First-principles data

CsSi8H [P21/m] / HSE / calculated bandgap 1.45 eV
Mo4BS8Br3 [P-6] / r2SCAN+rVV10 / ρ 4.27 g/cm3 / ΔE vs. competing phases 13 meV per atom / cohesive energy Ec 4.58 eV per atom
ScZr3Os4 [Im-3m] / GGA-PBEsol / shear modulus of elasticity 107 GPa / elastic modulus (E) 275 GPa
PbSc2Te4 [Pnma] / HSE / mean atomic volume 30.7 Å³ per atom
Ta3HfC2N2 [P4/mmm] / GGA-PBEsol / heat of formation -1.05 eV per atom
Sn2Ga3InBe2As8 [P-4], (110) face / r²SCAN / γ_surf 0.75 J/m2
WV3 [Pm-3n], (111) face / r²SCAN / vacuum work function 3.96 eV
Ni2CdO4 [R-3m], (02-21) face / r²SCAN / γ_surf 1.00 J/m2
Zn7Hg5S12 [I-4] / r2SCANh (remark: without LO-TO splitting) / highest optical phonon frequency at Γ 333 cm⁻¹
ZnTlAlSiAs4 [I-4] / r2SCAN+rVV10 / bulk modulus K 70 GPa
AlGaTe2 [P63mc], carriers: electrons / PBEsol, with the gap widened to HSE06's / optical dielectric constant ε∞ with the gap opened to match HSE06 7.8 / static relative permittivity εr with the bandgap opened to match HSE06 9.4
BiNd2O2 [Cmce] / r2SCAN+rVV10 / shear modulus of elasticity 36 GPa / elastic modulus (E) 91 GPa